Simulation summary

Co5PdSe8 in F-43m by r2SCAN meta-GGA → number of electrons in occupied 3d states per Co atom 7.7, E_F-referenced center of mass of the occupied Co 3d partial DOS -1.85 eV, number of electrons in occupied 4d states per Pd atom 9.1, E_F-referenced center of mass of the occupied Pd 4d partial DOS -2.80 eV, number of electrons in occupied 4p states per Se atom 4.4, E_F-referenced center of mass of the occupied Se 4p partial DOS -3.87 eV
C6H5NO5S in P-1 by r²SCAN+rVV10 → number of electrons in occupied 2p states per C atom 2.6, occupied C 2p band center relative to the valence band maximum -5.00 eV, number of electrons in occupied 1s states per H atom 0.6, occupied H 1s band center relative to the valence band maximum -6.30 eV, number of electrons in occupied 2p states per O atom 4.8, occupied O 2p band center relative to the valence band maximum -2.78 eV
Au2SrZn in R-3m by r2SCAN meta-GGA → number of electrons in occupied 5d states per Au atom 9.8, E_F-referenced center of mass of the occupied Au 5d partial DOS -4.83 eV, number of electrons in occupied 3d states per Zn atom 10, E_F-referenced center of mass of the occupied Zn 3d partial DOS -7.70 eV
BNi6P2 in P-62m by r2SCAN meta-GGA → number of electrons in occupied 3d states per Ni atom 8.8, E_F-referenced center of mass of the occupied Ni 3d partial DOS -2.70 eV, number of electrons in occupied 2p states per B atom 2.8, E_F-referenced center of mass of the occupied B 2p partial DOS -4.95 eV, number of electrons in occupied 3p states per P atom 3.8, E_F-referenced center of mass of the occupied P 3p partial DOS -6.06 eV
IrLaSi in P4/nmm by r2SCAN meta-GGA → number of electrons in occupied 5d states per La atom 2.3, occupied La 5d band center relative to the valence band maximum -2.22 eV, number of electrons in occupied 4f states per La atom 0.2, occupied La 4f band center relative to the valence band maximum -2.17 eV, number of electrons in occupied 5d states per Ir atom 8.0, occupied Ir 5d band center relative to the valence band maximum -3.74 eV
NSbSr4Te in Cmcm by r²SCAN+rVV10 → number of electrons in occupied 5s states per Te atom 1.8, occupied Te 5s band center relative to the valence band maximum -11.42 eV, number of electrons in occupied 5p states per Te atom 5.3, occupied Te 5p band center relative to the valence band maximum -3.13 eV
C12H16CoN2O6 in C2/c by r²SCAN+rVV10 → number of electrons in occupied 2p states per N atom 3.2, occupied N 2p band center relative to the valence band maximum -5.04 eV, number of electrons in occupied 1s states per H atom 0.6, occupied H 1s band center relative to the valence band maximum -7.14 eV, number of electrons in occupied 3d states per Co atom 7.2, occupied Co 3d band center relative to the valence band maximum -1.78 eV
PdPt3Th4 in Pmm2 by r2SCAN meta-GGA → number of electrons in occupied 5d states per Pt atom 8.7, E_F-referenced center of mass of the occupied Pt 5d partial DOS -4.06 eV
Cu2RhO2(SeO4) in C2/c by r²SCAN+U → number of electrons in occupied 3d states per Cu atom 9.5, E_F-referenced center of mass of the occupied Cu 3d partial DOS -2.67 eV, number of electrons in occupied 4d states per Rh atom 7.1, E_F-referenced center of mass of the occupied Rh 4d partial DOS -3.28 eV, number of electrons in occupied 4p states per Se atom 1.7, E_F-referenced center of mass of the occupied Se 4p partial DOS -7.26 eV
F7RbSb2 in P21/c by r²SCAN+rVV10 → number of electrons in occupied 2p states per F atom 5.6, occupied F 2p band center relative to the valence band maximum -3.46 eV
PSe3Te3Y8 in R-3m by r²SCAN+rVV10 → number of electrons in occupied 4d states per Y atom 2.2, E_F-referenced center of mass of the occupied Y 4d partial DOS -3.05 eV, number of electrons in occupied 3p states per P atom 3.9, E_F-referenced center of mass of the occupied P 3p partial DOS -3.57 eV, number of electrons in occupied 5s states per Te atom 1.6, E_F-referenced center of mass of the occupied Te 5s partial DOS -12.67 eV
C6H14Cl5MoN2O2 in P-1 by r²SCAN+rVV10 → number of electrons in occupied 2p states per C atom 2.8, occupied C 2p band center relative to the valence band maximum -6.14 eV, number of electrons in occupied 2p states per O atom 4.6, occupied O 2p band center relative to the valence band maximum -4.37 eV, number of electrons in occupied 3p states per Cl atom 5.4, occupied Cl 3p band center relative to the valence band maximum -2.78 eV
LaRhZn in Pnma by r2SCAN meta-GGA → number of electrons in occupied 5d states per La atom 2.4, E_F-referenced center of mass of the occupied La 5d partial DOS -2.40 eV, number of electrons in occupied 4f states per La atom 0.2, E_F-referenced center of mass of the occupied La 4f partial DOS -1.81 eV, number of electrons in occupied 4d states per Rh atom 8.5, E_F-referenced center of mass of the occupied Rh 4d partial DOS -2.26 eV
S2SbSeSn4 in P2/m by r²SCAN+rVV10 → number of electrons in occupied 5s states per Sn atom 1.8, E_F-referenced center of mass of the occupied Sn 5s partial DOS -6.15 eV, number of electrons in occupied 5p states per Sn atom 1.9, number of electrons in occupied 5s states per Sb atom 1.6, E_F-referenced center of mass of the occupied Sb 5s partial DOS -9.28 eV, number of electrons in occupied 5p states per Sb atom 3.5
FeNbTe4 in Pmn21 by r²SCAN+rVV10 → number of electrons in occupied 3d states per Fe atom 6.8, E_F-referenced center of mass of the occupied Fe 3d partial DOS -2.51 eV, number of electrons in occupied 4d states per Nb atom 4.3, E_F-referenced center of mass of the occupied Nb 4d partial DOS -2.61 eV, number of electrons in occupied 5s states per Te atom 1.8, E_F-referenced center of mass of the occupied Te 5s partial DOS -11.50 eV
HK5O5Si in C2/m by r2SCAN meta-GGA → number of electrons in occupied 2p states per O atom 5.2, occupied O 2p band center relative to the valence band maximum -1.50 eV
Pd3ZnZr2 in P4mm by r2SCAN meta-GGA → number of electrons in occupied 4d states per Zr atom 3.0, E_F-referenced center of mass of the occupied Zr 4d partial DOS -2.61 eV, number of electrons in occupied 4d states per Pd atom 9.2, E_F-referenced center of mass of the occupied Pd 4d partial DOS -3.54 eV, number of electrons in occupied 3d states per Zn atom 9.9, E_F-referenced center of mass of the occupied Zn 3d partial DOS -7.59 eV
Au2Ca5Rh2 in Cmce by r2SCAN meta-GGA → number of electrons in occupied 4d states per Rh atom 9.0, E_F-referenced center of mass of the occupied Rh 4d partial DOS -1.68 eV, number of electrons in occupied 5d states per Au atom 9.9, E_F-referenced center of mass of the occupied Au 5d partial DOS -4.75 eV
F7HfPu in P21 by r²SCAN+U → number of electrons in occupied 6d states per Pu atom 0.8, occupied Pu 6d band center relative to the valence band maximum -6.17 eV, number of electrons in occupied 5f states per Pu atom 5.1, occupied Pu 5f band center relative to the valence band maximum -0.52 eV, number of electrons in occupied 5d states per Hf atom 1.4, occupied Hf 5d band center relative to the valence band maximum -6.67 eV
Zr6CuZn in Pm-3 by r2SCAN meta-GGA → number of electrons in occupied 4d states per Zr atom 3.2, E_F-referenced center of mass of the occupied Zr 4d partial DOS -1.26 eV, number of electrons in occupied 3d states per Cu atom 9.6, E_F-referenced center of mass of the occupied Cu 3d partial DOS -3.00 eV, number of electrons in occupied 3d states per Zn atom 9.9, E_F-referenced center of mass of the occupied Zn 3d partial DOS -6.87 eV
GdIr3B2 in P6/mmm by r2SCAN meta-GGA → number of electrons in occupied 2p states per B atom 2.5, E_F-referenced center of mass of the occupied B 2p partial DOS -5.52 eV
KZnAuTe2 in Cmme by r²SCAN+rVV10 → number of electrons in occupied 3p states per K atom 6.0, occupied K 3p band center relative to the valence band maximum -14.87 eV, number of electrons in occupied 3d states per Zn atom 10, occupied Zn 3d band center relative to the valence band maximum -7.23 eV, number of electrons in occupied 5d states per Au atom 9.8, occupied Au 5d band center relative to the valence band maximum -3.50 eV
Cr3MnO24P6Te2 in P1 by r²SCAN+U → number of electrons in occupied 3d states per Mn atom 5.2, occupied Mn 3d band center relative to the valence band maximum -1.87 eV, number of electrons in occupied 3d states per Cr atom 4.0, occupied Cr 3d band center relative to the valence band maximum -2.88 eV, number of electrons in occupied 3p states per P atom 1.0, occupied P 3p band center relative to the valence band maximum -6.24 eV
Al2SnTi5 in I4/mcm by r2SCAN meta-GGA → number of electrons in occupied 3d states per Ti atom 2.9, E_F-referenced center of mass of the occupied Ti 3d partial DOS -1.33 eV, number of electrons in occupied 3p states per Al atom 2.5, E_F-referenced center of mass of the occupied Al 3p partial DOS -2.38 eV, number of electrons in occupied 5s states per Sn atom 1.4, E_F-referenced center of mass of the occupied Sn 5s partial DOS -8.22 eV